* Co3Fe2Ni5 (space group P4/mmm): DFT-PBE density 8.555 g/cc, average nearest-neighbor distance ⟨dNN⟩ 2.452 Å, length of lattice vector a 2.982 Å, unit-cell edge length c 12.70 Å, mean Co-site bond distance (CN = 14) 2.615 Å
* B12GeC2 (space group Cm), +2.4% uniaxial strain along [001]: DFT-PBEsol (remark: doubtful) electron effective mass m* 0.42 m_e
* NaLaPd10 (space group P6/mmm): SCAN (remark: doubtful: it includes the strain energy of another functional's geometry) E_f -0.3 eV/atom
* FeNbO4 (space group Cmcm): DFT-PBEsol calculated electronic band gap 0.0 eV; vs observed: FeNbO4 (phase not stated): optical gap 2.05 eV (indirect, photoelectrolysis quantum efficiency)
* PtVSi (space group P63/mmc): DFT-PBEsol density of states within about 0.2 eV of the Fermi energy 0.948 states/eV per atom, DOS spin polarization near EF 8.22 %, highest spin magnetic moment among all atomic sites 0.351 μ_B
* VWO5 (space group Pmn2_1), -2.4% biaxial strain in the (001) plane: DFT (r2SCAN) length of lattice vector a 3.708 Å, unit cell dimension b 3.820 Å, unit-cell edge length c 12.40 Å, density 5.954 g/cc, average nearest-neighbor distance ⟨dNN⟩ 1.786 Å, shortest bond length from W to its first coordination sphere 1.790 Å
* hexagonal Laves phase Be2Fe: DFT-PBEsol length of lattice vector a 4.135 Å, unit-cell edge length c 6.727 Å, density 4.926 g/cc, average nearest-neighbor distance ⟨dNN⟩ 2.155 Å; vs observed: a = 4.215, c = 6.853 Å (C14), density 4.632 g/cm³ (X-ray density)
* PtPdSi (space group F-43m): RPBE density of states within about 0.4 eV of the Fermi energy 0.415 states/eV per atom
* B4N3P (space group Cm), +2.4% shear strain between [010] and [100]: GFN1-xTB (tight binding) calculated electronic band gap 3.4 eV
* TiAl (space group P-6m2), +2% biaxial strain in the (0001) plane: DFT-PBEsol lowest zone-center optical phonon frequency (negative if imaginary) 186.5 cm⁻¹
* NaSb (space group P2_1/c), -2.4% biaxial strain in the (100) plane: DFT (r2SCAN) electron effective mass m* 0.28 m_e
* MgZn2O3 (space group Cm): RPBE E_f -1.7 eV/atom